At the mBEEF level, Sr3MnN3 [P63/m] (FM) shows a net magnetic moment μ of 0.20 μB per atom. According to AM05+SOC, MnAl2 [P4/mmm] (spins parallel) (remark: doubtful) has a net magnetic moment μ of 0.33 μB per atom. According to mBJ, BeMnO2 [I-42d] (at the lattice parameters of BeCdO2) has a net magnetic moment μ of 1.25 μB per atom. At the r2SCAN-L level, Hf2MoCoIr2Si3 [Amm2] shows a net magnetic moment μ of 0.12 μB per atom.